{"compound": "CdSe:I (wurtzite, P63mc) with I_Se on 6.25% of the Se sublattice, 1.1×10²¹ cm⁻³", "system": "neutral dopants periodically arranged on sites of 3m symmetry, undoped lattice constants from r2SCAN+rVV10", "method": "r2SCAN meta-GGA", "remark": "not checked against measurements", "mean NN distance dNN of I [Å]": 2.973, "smallest first-neighbour distance around iodine [Å]": 2.955, "max. I NN distance [Å]": 3.026, "off-site displacement of the iodine atom [Å]": 0.06, "mean nearest-neighbour distance at the substitution site in the pristine host [Å]": 2.642}
{"compound": "R3m InGaZnO4 with I substituted for 1.56% of the O atoms (7.7×10²⁰ cm⁻³)", "system": "crystal with Ga and Zn in separate layers, periodic array of neutral dopants, site beside 1 Ga and 3 Zn, at the undoped r2SCAN lattice, site symmetry 3m", "method": "r2SCAN meta-GGA", "remark": "not checked against measurements", "mean NN distance dNN of I [Å]": 2.582, "smallest first-neighbour distance around iodine [Å]": 2.560, "max. I NN distance [Å]": 2.646, "off-site displacement of the iodine atom [Å]": 0.36, "mean nearest-neighbour distance at the substitution site in the pristine host [Å]": 1.988}